{"formula": "Si", "sg": "Fd-3m", "case": "interstitial Mo at the perfect screw dislocation, Burgers vector 1/2⟨110⟩, line along ⟨110⟩, core structure: glide set, reconstructed with a double period, one defect per 15.4 Å of line", "xc": "r2SCAN", "remark": "this method missed its lab check", "binding energy to the dislocation (positive if they attract, Fermi level 0.21 eV above the valence band) [eV]": 0.70, "binding energy to the dislocation (positive if they attract, Fermi level 0.57 eV above the valence band) [eV]": 0.70}